Calculated properties

Q: What does DFT-r2SCAN give for cubic double perovskite Sr2MgTeO6 (Fm-3m)?
A: The enthalpy of formation is -2.5 eV/atom.

Q: What does DFT-r2SCAN give for thallium protactinium fluoride (Tl₃PaF₈) (Pm3̄m)?
A: The enthalpy of formation is -3.0 eV/atom.

Task: estimate the DFT-r2SCAN result for Ga₄Sn intermetallic (I4/mmm).
Answer: enthalpy of formation 0.1 eV/atom

Q: What does DFT-r2SCAN give for hafnium manganese germanide (Hf₂MnGe₂) (C2/m)?
A: The enthalpy of formation is -0.6 eV/atom.